Calculated properties

Calculations on CH3 on Si(111) whose top Si atoms each carry one H (coverage 0.87 per nm², reacted: CH4 (with H from the surface, unbound)) with RPBE-D3//r2SCAN+rVV10 (remark: not checked against measurements; other products may be lower) yield a reaction energy for chemisorption from the gas, with reaction at the surface (negative = exothermic) of -1.43 eV.
With r2SCAN+rVV10, we obtain for CoCp2 adsorbed on bare β-Ga2O3(010) (coverage 0.73 per nm², reacted: split into CoC5H5 (on O) and C5H5 (on Ga), 5 Co-C bonds opened) (remark: not checked against measurements; the surface is metastable, as it has a lower form; other products may be lower) a reaction energy for chemisorption from the gas, with reaction at the surface (negative = exothermic) of -2.35 eV.
Calculations on SiH2Cl2 on AlN(0001) with F:top-Al = 3:4 (coverage 1.00 per nm², reacted: split into SiH2Cl (on Al and F) and Cl (on Al), 1 Si-Cl bond opened) with HSE06-D3//r2SCAN+rVV10 (remark: not checked against measurements; the slab has an unscreened polarization field; other products may be lower) yield a reaction energy for chemisorption from the gas, with reaction at the surface (negative = exothermic) of -2.19 eV.
Calculations on OH adsorbed on hydroxylated α-Al2O3(0001), with 5.1 terminal OH and 5.1 bridging OH per nm² (coverage 0.73 per nm², reacted: OH2 (with H from the surface, on Al)) with HSE06-D3//r2SCAN+rVV10 (remark: not checked against measurements; other products may be lower) yield a reaction energy for chemisorption from the gas, with reaction at the surface (negative = exothermic) of -1.19 eV.
With r2SCAN+rVV10, we obtain for adsorption structure of SiHCl3 on bare, non-hydroxylated β-Si3N4(0001) (coverage 0.67 per nm², reacted: split into SiHCl2 (on N and Si) and Cl (on Si), 1 Si-Cl bond opened) (remark: not checked against measurements; the surface is metastable, as it has a lower form; other products may be lower) a reaction energy for chemisorption from the gas, with reaction at the surface (negative = exothermic) of -3.94 eV.
Calculations on SiHMe3 adsorbed on bare hexagonal La2O3(0001) (coverage 0.83 per nm², reacted: split into SiC3H9 (on O) and H (on La), 1 Si-H bond opened) with r2SCAN+rVV10 (remark: not checked against measurements; other products may be lower) yield a reaction energy for chemisorption from the gas, with reaction at the surface (negative = exothermic) of -0.78 eV.
With HSE06-D3//r2SCAN+rVV10, we obtain for acetylacetone (enol) adsorbed on bare rutile GeO2(110) (coverage 0.93 per nm², reacted: split into C5H7O2 (on Ge) and H (on O), 1 O-H bond opened) (remark: depends on the slab's thickness; other products may be lower) a reaction energy for chemisorption from the gas, with reaction at the surface (negative = exothermic) of -2.55 eV.
Calculations on HBr on clean InAs(110) (coverage 0.64 per nm², reacted: split into Br (on In) and H (on As), 1 Br-H bond opened) with rev-vdW-DF2//r2SCAN+rVV10 (remark: the same calculation in r2SCAN+rVV10 missed its lab check; other products may be lower) yield a reaction energy for chemisorption from the gas, with reaction at the surface (negative = exothermic) of -1.10 eV.
Calculations on MoF6 on the unpassivated (10-10) face of wurtzite ZnO (coverage 0.75 per nm², reacted: split into MoOF5 (with O from the surface, on Zn) and F (on Zn), 1 Mo-F bond opened) with ωB97M-V//r2SCAN+rVV10 (remark: not checked against measurements; other products may be lower) yield a reaction energy for chemisorption from the gas, with reaction at the surface (negative = exothermic) of -3.30 eV.
With ωB97M-V//r2SCAN+rVV10, we obtain for O3 on the GaAs(100) 2×2 reconstruction, As-dimer terminated, one H per dimer (coverage 0.78 per nm², reacted: split into O2 (on As and Ga) and O (on As and Ga), 1 O-O bond opened) (remark: not checked against measurements; other products may be lower) a reaction energy for chemisorption from the gas, with reaction at the surface (negative = exothermic) of -5.09 eV.
Calculations on adsorbed H2Se on a bare monoclinic ZrO2 (-111) surface (coverage 0.75 per nm², reacted: split into SeH (on Zr) and H (on O), 1 Se-H bond opened) with HSE06-D3//r2SCAN+rVV10 (remark: not checked against measurements; other products may be lower) yield a reaction energy for chemisorption from the gas, with reaction at the surface (negative = exothermic) of -1.83 eV.
Calculations on Cl2/Ni(111), clean surface (coverage 1.20 per nm², reacted: split into 2 × Cl (on Ni), 1 Cl-Cl bond opened) with r2SCAN+rVV10 (remark: this method missed its lab check) yield a reaction energy for chemisorption from the gas, with reaction at the surface (negative = exothermic) of -5.16 eV.